Simulation summary

strained cells' stresses (r2SCAN+rVV10) run on cesium sodium tin antimonide Cs₂NaSn₃Sb₃ (P3m1), temperature: 600, bands: hse06, carriers: electrons, doping: 19 finished: longitudinal modulus, as AMSET was given it = 46 GPa
strained cells' stresses (r2SCAN+rVV10) run on scandium indium selenide ScInSe₂ (R3̄m), temperature: 600, bands: hse06, carriers: holes, doping: 19 finished: longitudinal modulus, as AMSET was given it = 86 GPa
strained cells' stresses (r2SCAN+rVV10) run on Ag₂ZnSiTe₄ (I4̄), temperature: 900, bands: hse06, carriers: holes, doping: 19 finished: longitudinal modulus, as AMSET was given it = 73 GPa
strained cells' stresses (r2SCAN) run on half-Heusler YNiBi (F-43m), temperature: 300, bands: hse06, carriers: holes, doping: 19 finished: longitudinal modulus, as AMSET was given it = 160 GPa
strained cells' stresses (r2SCAN) run on Li₃GeSb₃Te₇ (R3), temperature: 600, bands: hse06, carriers: electrons, doping: 19 finished: longitudinal modulus, as AMSET was given it = 48 GPa
strained cells' stresses (r2SCAN+rVV10) run on cesium potassium antimonide Cs₂KSb (P6₃/mmc), temperature: 600, bands: hse06, carriers: holes, doping: 19 finished: longitudinal modulus, as AMSET was given it = 21 GPa
strained cells' stresses (r2SCAN) run on Ag₂Sn₂Ge₃P₆ (I4̄2m), temperature: 300, bands: hse06, carriers: holes, doping: 19 finished: longitudinal modulus, as AMSET was given it = 98 GPa
DFT-r2SCAN run on PbSb2O6-type calcium metaantimonate, temperature: 300, carriers: electrons, doping: 19 finished: longitudinal modulus, as AMSET was given it = 185 GPa
strained cells' stresses (r2SCAN+rVV10) run on antimony telluride (Pnma), temperature: 600, bands: hse06, carriers: electrons, doping: 19 finished: longitudinal modulus, as AMSET was given it = 40 GPa
strained cells' stresses (r2SCAN+rVV10) run on CuAu₃Ga₂Al₂Te₈ (P4̄), temperature: 600, bands: hse06, carriers: holes, doping: 19 finished: longitudinal modulus, as AMSET was given it = 87 GPa
strained cells' stresses (r2SCAN+rVV10) run on mercury phosphide HgP₂ (Pna2₁), temperature: 600, bands: hse06, carriers: holes, doping: 19 finished: longitudinal modulus, as AMSET was given it = 110 GPa
strained cells' stresses (r2SCAN) run on PtSbAs (P2₁3), temperature: 900, bands: hse06, carriers: holes, doping: 19 finished: longitudinal modulus, as AMSET was given it = 242 GPa